formula	case	functional	remark	result
amorphous HfO2 film surface with an areal OH density of 6.7/nm²	reaction O-H* + HfCp2Me2 → O-Hf(C5H5)2Me* + CH4 (HfCp2Me2 = bis(cyclopentadienyl)dimethylhafnium) at a full inhibitor layer of trimethoxy(propyl)silane (bound by Si(nPr)(OMe)3 + H* → SiC5H13O2* + CH4O; 2.5 per nm²), less one molecule per cell,, 1.19 nm² cell	HSE06-D3(BJ)//r2SCAN+rVV10	not checked against measurements; one patch of a glass that a learned potential made	apparent activation energy relative to the separated reactants 0.38 eV; activation barrier relative to the adsorbed state 1.53 eV; change in transition-state energy on inhibition, inhibited minus uninhibited, most favourable site on each surface 0.86 eV; ΔE, separated reactants → adsorbed products -1.60 eV; reaction energy from the separated reactants to the separated products -1.72 eV
clean Si(001)-(2×1) surface with a nearby Ge atom in the nearest equivalent top site without a bond to the reaction site	reaction PH3(g) → PH2* + H* (dissociative adsorption) at the two atoms of one dimer (bare Si and bare Si), 2.36 nm² cell	r2SCAN+rVV10	this method missed its lab check on barriers	TS energy vs. separated reactants -0.57 eV; reverse barrier 1.79 eV
bare TiN(100) slab	reaction [C6H13S]* + MoO2Cl2 → Cl* + [C6H13S]MoO2Cl at a full inhibitor layer of hexanethiol (bound by HexSH → C6H13S* + ½ H2; 5.6 per nm²), 1.78 nm² cell	optB88-vdW//r2SCAN+rVV10	not checked against measurements; from a constrained structure, not a true saddle; the top may be a constrained point on the way into the layer	apparent activation energy relative to the separated reactants 1.55 eV
bare ruthenium(0001)	reaction RuCp2 → C10H9Ru* + H* (by C-H scission; RuCp2 = bis(cyclopentadienyl)ruthenium) at a full inhibitor layer of aniline (bound by aniline → C6H6N* + ½ H2; 1.9 per nm²), less one molecule per cell,, 1.57 nm² cell	optB88-vdW//r2SCAN+rVV10	not checked against measurements	apparent activation energy relative to the separated reactants -1.14 eV; activation barrier relative to the adsorbed state 0.82 eV; change in transition-state energy on inhibition, inhibited minus uninhibited, most favourable site on each surface 0.41 eV; ΔE, separated reactants → adsorbed products -1.68 eV